Calculated properties

| Crystal | Space group | System | Functional | Remark | Result |
|---|---|---|---|---|---|
| alpha-quartz SiO2 | P3221 | vacancy of O, charge +1, spin 1/2, about C1 symmetry, nucleus: O with 2 Si at 1.61 Å, 4.2 Å from the atom with the most spin, mean of 2 alike | r²SCAN on HSE06 geometries | this charge is never the stable one; in a test radical the isotropic part was over 25% off the all-electron value | ¹⁷O A_iso -4.02 MHz; uniaxial hyperfine constant b of the oxygen-17 nucleus (A∥ = a + 2b) -0.38 MHz |
| monoclinic hafnium(IV) oxide | - | Mg_Hf-Va_O associate, charge -1, spin 1/2, on the O site with 3 Hf at a mean 2.08 Å, about C1 symmetry, nucleus: O with 3 Hf at 2.05 to 2.11 Å, 2.11 Å from the atom with the most spin | DD-PBE0 on HSE06 geometries | - | ¹⁷O A_iso -6.95 MHz; uniaxial hyperfine constant b of the oxygen-17 nucleus (A∥ = a + 2b) -3.57 MHz; quadrupolar coupling constant χ of oxygen-17 -1.21 MHz; ∫(ρ↑ − ρ↓) dV over the atom's Voronoi cell 0.056 electrons |